DFT results

a-InGaZnO4 (cooling rate 3 K/ps), O atom (bonded to 3 Ga; 2.21 Å from the defect) at an O vacancy with one H 3.7 Å away (charge -1; as H on metal; the missing O was bonded to 1 In, 1 Ga and 2 Zn; the metals nearest to the vacant site are Ga at 1.2 Å, Ga at 1.7 Å, Ga at 2.8 Å, Zn at 3.0 Å and In at 3.3 Å)
functional: HSE06 on r2SCAN geometries
remark: such values missed their lab check; a learned potential made the glass; it may ionize in a larger cell; metals trap two of the electrons, and in HSE06 such forms are almost never as stable as charge +1
¹⁷O QCC (C_Q): 6.02 MHz

Ti2CN (I41/amd, #141), Cl_{i} migration, Cl on the C site with that atom kicked out in the ground state, along the fastest diffusion direction, [001], at 1 bar Cl2, assuming a dilute solution and no compound formation
functional: r2SCAN + harmonic transition-state theory
remark: not checked against measurements; the lowest interstitial has a host atom off its site, which may take a high barrier to reach; in the undisturbed crystal it would dissolve less, bind to vacancies much more strongly and perhaps move faster; the small cell strains the interstitial, raising its energy; the small cell strains the saddle, raising its energy; a lower path may have been missed; reaching this path from the most stable site may cost more
log10 permeability in atoms/(m·s) at 100 °C: -130.8
log10 permeability in atoms/(m·s) at 400 °C: -64.8
log10 permeability in atoms/(m·s) at 800 °C: -34.2

α-cristobalite SiO2(101) with a single-silanol surface concentration of 4.9 × 10¹⁴ cm⁻², reaction Zr-O-H* + Sn(NMe2)4 → Zr-O-Sn(NMe2)3* + HNMe2 (next cycle's ligand exchange; following O-H* + ZrCl4 → O-ZrCl3* + HCl and then O-ZrCl3* + H2O → O-ZrCl2(OH)* + HCl and then O-ZrCl2(OH)* + H2O → O-ZrCl(OH)2* + HCl and then O-ZrCl(OH)2* + H2O → O-Zr(OH)3* + HCl; the grafted Zr is bonded to one O and one OH of the surface), cell area 1.63 nm²
functional: HSE06-D3(BJ)//r2SCAN+rVV10
calculated band gap of the thin slab before the reaction step (surface states included): 7.48 eV
ε_HOMO of the starting slab relative to the vacuum level: -8.62 eV
slab LUMO energy relative to vacuum before the reaction step: -1.14 eV
calculated thin-slab band gap with surface states for the activated complex: 4.36 eV
calculated thin-slab Eg including surface states after reaction and desorption of any gaseous byproduct: 3.78 eV
highest occupied level of the slab relative to the vacuum level after the reaction and removal of any gaseous product: -5.18 eV

hexagonal germanium dioxide, boron incorporated on the germanium sublattice (B_{Ge}), total magnetic moment 2 μB for q = +1 and 1 μB for q = 0, metastable configuration at q = 0
functional: HISS
remark: the same atoms are lower as another defect
mass-weighted structural difference ΔQ = (Σ mi ΔR_i²)^½ between charge states +1 and 0: 4.72 amu^½ Å
largest single-atom relaxation between charge states +1 and 0: 0.51 Å

m-Hf0.5Zr0.5O2 (-111) slab in vacuum (P21/c, 6 cation layers), Hf and Zr on alternating planes, each surface covered with 2 H2O per 44 Å² cell
functional: r2SCAN+rVV10
remark: not checked against measurements; sensitive to the arrangement of H
average bond length of OH bonded to 2 cations on the surface with the lower vacuum level: 2.20 Å
⟨q_Bader⟩ for OH coordinated by 2 cations on the lower-E_vac surface: -0.70 e
average bond length of H2O bonded to 1 cation on the surface with the lower vacuum level: 2.27 Å
mean net charge per H2O from Bader analysis (bound to 1 cation, lower-vacuum-level face): 0.02 e

an O vacancy with added H near the interface of amorphous HfO2 on amorphous Al2O3, 0.1 Å into the amorphous Al2O3 from interface 1
functional: r2SCAN meta-GGA
remark: one site in one model; a metastable level in HSE06; the passivant doesn't stay bonded at the defect; the same calculation in HSE06 missed its lab check
Fermi level above the amorphous HfO2 VBM at which charge states +2 and +1 have equal formation energy: 1.22 eV

ferroelectric orthorhombic hafnium oxide, zirconium incorporated on the hafnium sublattice (Zr_{Hf}), charge -1, spin 1/2, about C1 symmetry, nucleus: Zr with 7 O at 2.10 to 2.29 Å, part of the defect and with the most spin
functional: r2SCAN on HSE06 geometries
remark: not checked against measurements; the electron may be partly the host's own
quadrupole interaction constant eQV_zz/h for zirconium-91: 31.1 MHz

free-standing rock-salt (Fm-3m) GaN(110) slab with 12 cation layers, before adsorption
functional: LDA on r2SCAN+rVV10 geometries
remark: not checked against measurements; the film's outer layers changed phase; it may have no barrier to the lower form; only metastable
slab energy in excess of the bulk crystal divided by the total area of both surfaces: 1.462 J/m²

uncoated θ-TaN(0001) whose outermost layer is Ta, ordered monolayer of the phosphonic acid C18H39O3P (R-PO(OH)2 → RPO3H* + ½ H2, R = octadecyl), packing density 3.84 molecules/nm², 2 per supercell
functional: r2SCAN+rVV10 on rev-vdW-DF2 geometries
remark: this kind of calculation missed its lab check; such changes were mostly too negative; a head's P has sunk onto the metal, so it's no plain phosphonate; a packing that reacted further is lower, so the layer may not last; a proton has passed between the heads, so the equation gives their average form
work-function modification Δϕ due to the coating: -2.26 eV

Ru at the coincidence interface of Rh(111) with N-terminated TiN(111), one solute atom per 1.00 nm², matched at 16:13 surface cells, rotated by 13.9°, TiN strained by -0.4% and -0.4%
functional: GGA-PBEsol
remark: not checked against measurements; an idealized interface, with no sites tried inside the TiN
energy change on moving the solute from a substitutional site in bulk Rh to the most stable segregation site: -0.12 eV

monoclinic zirconia, carbon-silicon pair (C_{O}–Si_{Zr}), lowest-energy structure taken separately for each charge
functional: HSE06 hybrid DFT
remark: not checked against measurements
charge-state transition level (3+/2+) referenced to the VBM: 2.80 eV
pressure derivative of the (+3/+2) level position above the valence-band maximum: -19 meV/GPa
pressure coefficient of the (+3/+2) transition level relative to the conduction band, as depth below the CBM: 16 meV/GPa

hydroxylated α-Al2O3(0001), with 15.3 bridging OH per nm², then modified (added HCl: 0.7 per nm²), recoil ejection of Cl from the surface, kick along the outward normal to the Cl atom, which has no covalent bonds to the surface and is outermost, 1.37 nm² cell at 0 K
functional: r2SCAN meta-GGA
remark: not checked against measurements; it's an ion on the surface but leaves neutral, so this includes moving an electron
single-point removal energy of neutral Cl with no geometry optimization: 5.52 eV